Simulation summary

| compound | space group | method | volume [Å³/atom] |
|---|---|---|---|
| Sr2ZnNi3Si4N2 | C222 | PBEsol | 15 |